{"compound": "a 6-atom Mg cluster on Si(100)-(2×1), with one H on each dimer atom", "system": "lowest form found, unreacted with the surface", "method": "r2SCAN+rVV10", "remark": "this method missed its lab check; includes a change of depth between the clusters; a larger cell may hold a lower, longer shape; rests on an intact structure that is metastable against reacting with the surface", "splitting energy into 4-atom + 2-atom adsorbed clusters [eV]": 0.69, "splitting energy into 3-atom + 3-atom adsorbed clusters [eV]": 0.88}